First-principles data

When Na (Im-3m) (no spin) is calculated with r²SCAN, the formation energy is 0.00 eV/atom.
We ran r²SCAN on a tetragonal Cu2AsO4(001) slab (I41/amd) and found that its work function is 6.01 eV.
When a rhombohedral Zr6CN3(10-14) slab (R3) is calculated with r²SCAN, the surface energy is 2.20 J/m2.
When a monoclinic Ga11AlO18(010) slab (Cm) is calculated with r²SCAN+rVV10, the surface energy is 1.99 J/m2.